DFT results

With LDA on r2SCAN+rVV10 geometries, we obtain for a free-standing (112)-oriented anatase TiO2 film (I41/amd, 6 cation layers thick) (O → 2 Cl substitution, 1 per 29 Å² on each side) (remark: not checked against measurements; these methods wrongly put other TiO2 phases below rutile) an energy relative to the bulk rutile (P42/mnm) phase and free HCl and H2O at 0 K of 114.7 meV per cation and an excess energy of the underlying bulk polymorph over bulk rutile (P42/mnm) of -35.8 meV per cation.